MACE-MPA-0 (machine-learned potential) predicts that MnFe2Co4Ni5 (Pmm2) (-0.8% biaxial strain in the (001) plane) has a volume of 11.2 Å3/atom.

Tersoff (force field) gives SiO2 (P6_322) a lowest q = 0 optical phonon frequency ν_opt (minus sign if imaginary) of -186.8 cm⁻¹.

PET-OMat-S (machine-learned potential) predicts that HfZr3C2N2 (Pmm2) has a Voigt–Reuss–Hill shear modulus of 155.6 GPa, a VRH-averaged elastic modulus E of 381.4 GPa, a VRH Poisson's ratio of 0.225, a polycrystalline P-wave velocity of 7.240 km/s, a transverse elastic wave velocity in the polycrystal of 4.311 km/s and a Debye temperature (elastic) of 612.3 K.

LDA gives Pb2BiTaO6 (Amm2) a harmonic mean of the directional hole effective masses of 0.581 m_e.

PBE+D3(BJ) predicts that HfTaSe4 (P2/m) (+2.4% biaxial strain in the (100) plane, other dimensions held) (remark: without LO-TO splitting) has an ω_max(Γ) of 234 cm⁻¹.

PET-OMat-S (machine-learned potential) gives Y3GaAl2N6 (P3m1) a K_0 of 126 GPa.

rev-vdW-DF2 gives TaMoTe4 (P-3m1) a formation energy from the elements of -0.27 eV/atom.

PBE predicts that BaPbNb2O6 (P4/mmm) has a crystal density of 7.532 g/cm^3, a mean nearest-neighbour distance of 2.220 Å, a lattice parameter a of 5.804 Å, a lattice constant c of 4.099 Å and an average distance from the Pb site to its 12 nearest neighbors of 2.897 Å.

MACE-MPA-0 (machine-learned potential) gives Li2Ta2O3Te3 (R3) a volume of 19.7 Å3/atom.

LDA gives HfWCN (P3m1) a formation energy from the elements of -0.85 eV/atom.

MEAM (force field) gives FeCo3 (P4/mmm) a volume of 11.3 Å3/atom.

revPBE predicts that CsSnI2Br (P4/mmm) (+0.8% biaxial strain in the (001) plane) (remark: doubtful) has a strain-induced change in total energy of 0.730 meV atom⁻¹.